formula  system  functional  remark  result
a Si dangling bond (backed by two Si and one O) with added OH near the interface of HfSiO4 on Si(001)  0.7 Å into the Si from interface 1, the upper (001) face of Si against HfSiO4  r2SCAN  one site in one model; this method missed its lab check  r(O-H) at charge 0 0.964 Å; harmonic O–H stretching wavenumber in charge state 0 3765 1/cm; anharmonic O–H stretching frequency, charge state 0 3585 1/cm; O-D stretch frequency in the harmonic approximation, charge state 0 2741 1/cm; O-D local vibrational mode (LVM) frequency with anharmonic correction, charge state 0 2645 1/cm
V_O–H complex near the a-ZrO2/a-Al2O3 interface  a-Al2O3 side of interface 1, d = 5.2 Å  r2SCAN  one site in one model; the passivant doesn't stay bonded at the defect; its depth differs with its charge; this method missed its lab check  r(O-H) at charge +3 1.039 Å; harmonic O–H stretching wavenumber in charge state +3 2349 1/cm; anharmonic O–H stretching frequency, charge state +3 1704 1/cm; O-D stretch frequency in the harmonic approximation, charge state +3 1710 1/cm; O-D local vibrational mode (LVM) frequency with anharmonic correction, charge state +3 1357 1/cm